* clean (111)-oriented Cu2O surface, I atom (bonded to Cu of the surface) of reacted SiH2I2 (split into H2ISi (on Cu and O) and I (on Cu)), coverage 0.81 per nm²: r2SCAN ΔSCF on r2SCAN+rVV10 geometries (remark: not checked against measurements; another termination may be more stable; the surface is metastable, as it has a lower form; includes a rearrangement of the slab; other products may be lower) E_B(I 3d5/2) − E_B(I 3d5/2, I bonded to Si in SiH2I2 gas) -2.30 eV, initial-state term of ΔE_B(I 3d5/2) relative to I attached to Si in SiH2I2 gas -0.26 eV, final-state contribution to the I 3d5/2 core-level shift relative to I bonded to Si in gas-phase SiH2I2 -2.04 eV